First-principles data

r²SCAN predicts that a tetragonal ScCu2O4(211) slab (I41/a) (terminated by Cu over O) has a workfunction of 4.91 eV. r2SCAN+rVV10 gives monoclinic CrPtTe4 (P2/m) a V/N of 25.7 Å³ per atom. r²SCAN predicts that a neutral vacant B site (Va_{B}) in orthorhombic Rh5Ca2B4 (Fmmm) (B-rich) has a formation energy without structural relaxation of 1.87 eV and a ΔM_tot of 0.0 μB. r²SCAN gives a rhombohedral Au2Sr3(11-26) slab (R-3) (terminated by Sr2Au over Sr) a workfunction of 2.68 eV. r²SCAN gives a chemically disordered alloy of ZnRh1.5Ga0.5O4 (Fd-3m) a mixing enthalpy of -7.6 meV/atom, an enthalpic interaction parameter of -0.142 eV per shared site, a mass per unit volume of 6.96 g/cm³ and a relative volume deviation from Vegard's law of 0.0 %. r²SCAN predicts that a tetragonal Ni4Ti3Sb4(110) slab (I-42m) (terminated by Ni over Ti2Sb2, from the bulk band edges) has an electron affinity (EA) of 3.95 eV. r²SCAN predicts that an orthorhombic Y2P4O13(010) slab (C2221) (terminated by 2 O over P2O2, from the bulk band edges) has an electron affinity (EA) of 2.41 eV. r2SCAN+rVV10 with HSE06 band edges gives a F-for-Te substitution (F_{Te}) in monoclinic GaZnAgTe3 (Cm) (site 2a at 0.5 0 0.73) a (+/-) charge transition level above the VBM of 0.47 eV and a (+/-) charge transition level below the CBM of 0.51 eV.